- ScBaGeF (P4/nmm): DFT-PBEsol C$_{33}$ 48.32 GPa, C$_{44}$ 21.45 GPa, Poisson's ratio ν$_H$ in the Hill approximation 0.275, polycrystalline P-wave velocity 3.993 km/s, shear sound speed (polycrystalline) 2.225 km/s, Θ$_D$ (elastic) 254.2 K
- TiGeO4 (I-4m2), on the lattice of TiSnO4: r²SCAN+D3(BJ)-ATM calculated electronic band gap 2.7 eV
- Ca3W2O9 (R-3m): SOGGA (remark: doubtful) orientationally averaged effective hole mass (harmonic average) 1.337 mₑ
- Ag$_5$Ti (P-62m), lattice parameters set to ScAg$_5$ values: r²SCAN+SOC near-Fermi-level density of states (DOS, window half-width ≈ 0.2 eV) 0.818 states/eV per atom
- Bi$_3$AuCo (P2$_1$/m), (001) plane strained biaxially by +2%, remaining dimensions unchanged: DFT-PBEsol near-Fermi-level density of states (DOS, window half-width ≈ 0.2 eV) 0.609 states/eV per atom, E(ε) − E(0) 8.321 meV/atom, avg. in-plane stress (+ = tension) 2.643 GPa
- AgKH$_3$ (I4/mmm): DFT-r2SCAN average volume per atom 14 Å^3/atom
- HfLi$_2$I$_6$ (R-3): r²SCAN+D3(BJ) formation energy -1.5 eV atom⁻¹
- TiSrBaSe$_4$ (P2$_1$/m): SCAN+rVV10 (remark: doubtful: it includes the strain energy of another functional's geometry) formation energy -1.9 eV atom⁻¹
- CdHgMgS$_3$ (Imm2): PBEsol+D3 conduction-band effective mass 0.12 mₑ
- Y2Ag2Ga (Cmmm), on the lattice of Y2Cu2Ga: MACE-MPA-0 (machine-learned potential) (remark: without LO-TO splitting) highest Γ-point phonon frequency 226 1/cm
- PtNiF$_6$ (R-3), (10-10) plane strained biaxially by +1.5%, remaining dimensions unchanged: DFT-HSE06 net magnetization 0.2 μB/atom; vs lab value: unstrained PtNiF6 (LiSbF6 type, R-3): saturation moment per atom 0.136 μB (4.2 K, magnetization vs 1/H)
- NiMoHfSi$_2$ (I-4m2): DFT-r2SCAN (remark: without LO-TO splitting) highest Γ-point phonon frequency 513 1/cm
- HfVCN (I4$_1$md): DFT-PBEsol formation energy -1.1 eV atom⁻¹
- TiNbMo6 (Amm2): PET-OMAD-S (machine-learned potential) G$_{VRH}$ 71.30 GPa, Young's modulus (Voigt–Reuss–Hill average) 193.3 GPa, Poisson's ratio ν$_H$ in the Hill approximation 0.355, polycrystalline P-wave velocity 5.759 km/s, shear sound speed (polycrystalline) 2.728 km/s, Θ$_D$ (elastic) 366.3 K
- NbPt2 (Immm), +4.5% shear strain between [100] and [001]: DFT-HSE06 softest optical mode frequency at q = 0 (negative if unstable) 106.3 1/cm
- PtTeClF (P-1): DFT-HSE06 calculated electronic band gap 2.2 eV